DFT results

Within SevenNet-l3i5 (machine-learned potential), CrB-type BNi is found to have a formation energy of -0.3 eV/atom. As measured, BNi (Cmcm) has a formation enthalpy of -46.4 kJ/mol (orthorhombic, 298 K).
Within optB88-vdW, Ti2TaNbC2 [P3m1] (remark: doubtful: it includes the strain energy of another functional's geometry) is found to have a formation energy of -0.6 eV/atom.